Compound & Case & Functional & Remark & Result \\
\hline
gas-phase DI process e⁻ + ZnCl$_{2}$(OH$_{2}$) → 2e⁻ + ZnCl$_{2}$⁺ + H$_{2}$O & - & CCSD(T)//ωB97X-D3(BJ) & not checked against measurements & thermodynamic energy threshold E$_{thr}$ at 0 K 12.32 eV \\
reaction Pt(C$_{2}$H$_{4}$)(CO)$_{2}$⁺(g) → Pt(CO)$_{2}$(g) + C$_{2}$H$_{4}$⁺(g) & - & ωB97M-V//ωB97X-D3(BJ) & not checked against measurements & fragmentation energy at 0 K 3.07 eV \\
amorphous Ga2O3 & O atom (bonded to 3 Ga; 3.35 Å from the defect) at an O vacancy holding one H (charge -1; as H on metal; the missing O was bonded to 3 Ga; nearest metals Ga at 1.7 Å, Ga at 1.8 Å, Ga at 2.5 Å, Ga at 3.0 Å and Ga at 3.7 Å) & LAK on r²SCAN geometries & such values missed their lab check; a learned potential made the glass; metals trap two of the electrons, and in HSE06 such forms are almost never as stable as charge +1 & ¹⁷O quadrupolar coupling constant C_Q 5.68 MHz \\
polar orthorhombic (space group No. 29) HfO$_{2}$ co-substituted with La (6.25% of cation sites) and Gd (6.25% of cation sites) plus compensating O-site vacancies (3.12% of O sites) & unstressed, disorder represented by a single Hf$_{28}$La$_{2}$Gd$_{2}$O$_{62}$ quasirandom cell & PBEsol & not checked against measurements & one third of the trace of the optical dielectric tensor 5.03 \\